ordered ZnS0.4Te0.6 [Imm2] by DFT-HSE06 => largest normal-mode wavenumber at the simulation cell's Brillouin-zone center 296.3 1/cm
CsAcSe2 [R-3m] by r2SCAN+D3(BJ)-ATM => largest normal-mode wavenumber at the simulation cell's Brillouin-zone center 148.4 1/cm
CsRbGeBr3Cl [I4mm] by PET-MAD-S 1.6 (machine-learned potential) => largest normal-mode wavenumber at the simulation cell's Brillouin-zone center 157.4 1/cm
ordered CdSe0.5S0.5 [P3m1] by HISS => largest normal-mode wavenumber at the simulation cell's Brillouin-zone center 277.7 1/cm
MgAuAl [F-43m] by PET-OMAD-S (machine-learned potential) => largest normal-mode wavenumber at the simulation cell's Brillouin-zone center 271.4 1/cm
Fr2CsScF6 [I4/m] by PET-MAD-S 1.6 (machine-learned potential) => largest normal-mode wavenumber at the simulation cell's Brillouin-zone center 500.0 1/cm
RbKPdCl4 [Pmmm] by vdW-DF2 => largest normal-mode wavenumber at the simulation cell's Brillouin-zone center 284.9 1/cm
Ga8SbP7 [F-43m] by DFT-r2SCAN => largest normal-mode wavenumber at the simulation cell's Brillouin-zone center 359.9 1/cm, formation energy referenced to the F-43m phases of GaP and GaSb 42.62 meV per atom
K3MgCoBiO6 [C2] by DFT-HSE06 => largest normal-mode wavenumber at the simulation cell's Brillouin-zone center 560.9 1/cm, largest single-site spin moment (m_max) 2.720 Bohr magnetons, formation energy referenced to the C2/m phases of K3Mg2BiO6 and K3Co2BiO6 -1.300 meV per atom
La2HfZrO7 [Cm] by r2SCAN+D3(BJ)-ATM => largest normal-mode wavenumber at the simulation cell's Brillouin-zone center 791.1 1/cm, formation energy referenced to the C2/m phases of La2Zr2O7 and La2Hf2O7 -0.003 meV per atom
KNaZr2O6 [Cm] by DFT-PBEsol => largest normal-mode wavenumber at the simulation cell's Brillouin-zone center 954.3 1/cm
HfTeHBr [Cm] by r2SCAN+D3(BJ) => largest normal-mode wavenumber at the simulation cell's Brillouin-zone center 1111 1/cm